## NbCoGa2 [P4/mmm, tetragonal], uniaxially strained by -3% along [100], zero transverse strain
PBEsol results
lowest optical phonon at the zone centre (negative if imaginary): 129.6 cm⁻¹

## V4CrFe [P4/mmm]
PET-OMAD-S (machine-learned potential) results
lowest optical phonon at the zone centre (negative if imaginary): 114.5 cm⁻¹

## InB3As2Sb2 [P-4m2, tetragonal], same cell size and shape as InB3P2Sb2
PET-MAD-S 1.6 (machine-learned potential) results
lowest optical phonon at the zone centre (negative if imaginary): 65.14 cm⁻¹

## Cd3ZnTe3S [Pmm2], +2% uniaxial strain along [001]
PET-OMat-S (machine-learned potential) results
lowest optical phonon at the zone centre (negative if imaginary): 31.05 cm⁻¹

## Si2Se [Cmcm, orthorhombic], P = 2 GPa
rVV10 results
lowest optical phonon at the zone centre (negative if imaginary): 63.69 cm⁻¹

## ZrIr2Zn [P4/mmm, tetragonal], (110) biaxial strain, ε = -0.75%
HSE06 results
lowest optical phonon at the zone centre (negative if imaginary): 133.3 cm⁻¹

## Sr2NbO4 [I4/mmm, tetragonal], [110] axis strained uniaxially by +2%
PBEsol results
lowest optical phonon at the zone centre (negative if imaginary): 73.58 cm⁻¹

## TlKCl2 [R-3m, rhombohedral]
PBEsol results
lowest optical phonon at the zone centre (negative if imaginary): 51.72 cm⁻¹